Simulation summary

The (100) face of avogadrite (KBF$_4$) [#62] (thickness t = 4.3 Å) was studied in rev-vdW-DF2, where its IP equals 8.94 eV.
Within optB88-vdW+U, neutral Zn$_{Te}$ (site 1 of 2) in BeZnTe$_2$ [#26] (32-atom host supercell) (remark: doubtful: the result may have an error that comes from the set-up or the analysis) is found to have a maximum local spin moment of 0.209 μB.
The (100) face of CuAl$_2$AsSe$_2$ [#119] (thickness t = 3.9 Å) was studied in HSE12, where its calculated bandgap energy equals 2.13 eV.
CsHg$_2$TlTe$_3$Se [#1] was studied in r2SCAN, where its E$_{form}$ equals -0.46 eV atom⁻¹.